Compound & Case & Method & Remark & Average initial-state O 1s core-level binding energy shift relative to the same atoms in the defect-free structure [eV] \\
\hline
amorphous InGaO_x (In/Ga = 1/5) & 14 O atoms (those within 4 Å of the defect) at an O vacancy (charge +2; the missing O was bonded to 3 Ga; nearest metals Ga at 2.1 Å, Ga at 2.5 Å, Ga at 2.8 Å, Ga at 3.1 Å and Ga at 3.2 Å) & r²SCAN & not checked against measurements; a learned potential made the glass; without the cell's charged background, about 0.2 eV higher per unit of positive charge & 0.08 \\